crystal	case	method	remark	relative energy of the final state (zero: separated neutral site and HF gas molecule) [eV]
an O vacancy near the interface of SiO2 on Si(001)	0.0 Å into the Si from interface 1, total charge 0, reaction: Si-Si + HF → Si-F + H-Si	r2SCAN+rVV10	one path at one site in one model; an end point may not be fully relaxed; the path dips below its end; not checked against measurements	-0.42
normal Hf-O bond near the interface of a-HfO2 on a-InGa3Zn2O8	1.6 Å into the amorphous HfO2 from interface 2, total charge 0, reaction: Hf-O + HF → Hf-F + H-O	hybrid DFT (HSE06)	one path at one site in one model; not checked against measurements	-0.21
unbroken, regular In-O bond in the vicinity of the a-SiO2-on-a-InGaZnO4 interface (model no. 2)	0.4 Å into the amorphous SiO2 from interface 1, total charge 0, reaction: In-O + HF → In-F + H-O	RPBE	one path at one site in one model; the bonds that change differ from those named; the end is hardly a minimum; not checked against measurements	1.66
an O vacancy near the interface of GeO2 on Ge(001)	0.6 Å into the amorphous GeO2 from interface 1, total charge 0, reaction: Ge-Ge + HF → Ge-F + H-Ge	HISS	one path at one site in one model; the bonds that change differ from those named; may include a change elsewhere in the stack; the products have a lower arrangement; not checked against measurements	-1.04
regular As-As bond near the Al2O3/As-terminated In0.5Ga0.5As(001) interface	1.2 Å into the In0.5Ga0.5As from interface 1, the upper As-terminated (001) face of In0.5Ga0.5As against Al2O3, total charge 0, reaction: among the atoms of As-As + HF, a step that breaks As-As, Al-O and F-H and forms As-As, As-H, Al-F and Al-F	RPBE	one path at one site in one model; an end point may not be fully relaxed; not checked against measurements	-0.86
regular Si-Si bond near the SiO2/Si0.75Ge0.25(001) interface with Si0.75Ge0.25 strained to Si	1.6 Å into the Si0.75Ge0.25 from interface 1, total charge 0, reaction: Si-Si + HF → Si-F + H-Si	HISS	one path at one site in one model; the products have a lower arrangement; not checked against measurements	0.23
a regular Si-O bond near the interface of amorphous HfO2 on amorphous SiO2	1.3 Å into the amorphous SiO2 from interface 1, total charge 0, reaction: Si-O + HF → Si-F + H-O	hybrid DFT (HSE06)	one path at one site in one model; an end point may not be fully relaxed; not checked against measurements	1.32